First-principles data

When CHCHO* → C$_2$H$_2$* + O* on Rh(211) is calculated with r2SCAN+rVV10//rev-vdW-DF2 (remark: not checked against measurements; the slab's lower magnetic state isn't used), the ΔE$_{rxn}$ (species adsorbed separately) is -0.64 eV.
When SiHF$_2$* → SiHF* + F* on Mo(321) is calculated with RPBE//rev-vdW-DF2 (remark: not checked against measurements), the ΔE$_{rxn}$ (species adsorbed separately) is -0.74 eV.
We ran optB88-vdW//rev-vdW-DF2 on scission of surface-bound CHNH$_2$ into surface-bound NH$_2$ and CH on the Hf/N termination of HfN(100) (remark: not checked against measurements; the program warned about an electronic state) and found that its ΔE$_{rxn}$ (species adsorbed separately) is -0.59 eV.
We ran RPBE//rev-vdW-DF2 on the Ti(C2H5)I3* + H* -> TiI3* + C2H6* step on the Al-terminated Al3Ti(110) slab (remark: this method puts whole depositions too far uphill) and found that its ΔE$_{rxn}$ (species adsorbed separately) is -1.02 eV.
We ran optB88-vdW//rev-vdW-DF2 on CF$_2$C(O)O* → CFC(O)O* + F* on Ru(0001) (remark: not checked against measurements) and found that its ΔE$_{rxn}$ (species adsorbed separately) is -0.25 eV.
When the reaction Mo(cht)(CO)3 → Mo(cht)(CO)2* + CO (Mo(cht)(CO)3 = tricarbonyl(cycloheptatriene)molybdenum) at a full inhibitor layer of acetylacetone (enol) (bound by Hacac + OH* → C5H7O2* + H2O; 3.6 per nm²), less one molecule per cell, on amorphous Al2O3 with 7.2 OH per nm² (1.11 nm² cell) is calculated with r2SCAN+rVV10 (remark: not checked against measurements; one patch of a glass that a learned potential made; the slab has a lower form), the reaction energy from the separated reactants to the adsorbed products is 1.84 eV and the overall energy change of reaction from isolated reactants to isolated products is 1.76 eV.
We ran RPBE//rev-vdW-DF2 on splitting of chemisorbed CH$_3$N(CH$_3$)CH$_2$CH$_2$NCH$_3$ into adsorbed CH$_3$N(CH$_3$)CH$_2$CH$_2$NCH$_2$ and a hydrogen adatom on Si-terminated CoSi$_2$(111) (remark: not checked against measurements) and found that its ΔE$_{rxn}$ (species adsorbed separately) is 0.43 eV.
We ran r2SCAN+rVV10//rev-vdW-DF2 on the reaction MoOCl4* + Si* → MoOCl3* + SiCl* on Si-terminated hexagonal MoSi2(10-11) (remark: this method puts whole depositions too far uphill) and found that its ΔE$_{rxn}$ (species adsorbed separately) is -0.36 eV.
When splitting of chemisorbed HCHO into adsorbed HCO and a hydrogen adatom on Al-terminated RuAl(100) is calculated with RPBE//rev-vdW-DF2 (remark: not checked against measurements), the ΔE$_{rxn}$ (species adsorbed separately) is 0.73 eV.
When the reaction OH* + Hacac → acac* + H2O (Hacac = acetylacetone (enol)) on a-Ta$_2$O$_5$ (4.7 OH/nm²) (1.27 nm² cell) is calculated with HSE06-D3(BJ)//r2SCAN+rVV10 (remark: not checked against measurements; one patch of a glass that a learned potential made; the slab has a lower form), the reaction energy from the separated reactants to the adsorbed products is -1.09 eV, the overall energy change of reaction from isolated reactants to isolated products is -0.87 eV and the gaseous product desorption energy is 0.22 eV.
We ran r2SCAN+rVV10//rev-vdW-DF2 on formation of TiI3* and C2H6* from Ti(C2H5)I3* and H* on Al-terminated γ-TiAl(110) (remark: this method puts whole depositions too far uphill; the slab's lower magnetic state isn't used) and found that its ΔE$_{rxn}$ (species adsorbed separately) is 0.04 eV.
We ran HSE06-D3(BJ)//r2SCAN+rVV10 on the reaction O-H* + HfCpCl3 → O-HfCl3* + CpH (HfCpCl3 = trichloro(cyclopentadienyl)hafnium) on a-HfO$_2$ (6.7 OH/nm²) (1.19 nm² cell) (remark: not checked against measurements; one patch of a glass that a learned potential made) and found that its reaction energy from the separated reactants to the adsorbed products is -1.82 eV, its overall energy change of reaction from isolated reactants to isolated products is -1.55 eV and its gaseous product desorption energy is 0.27 eV.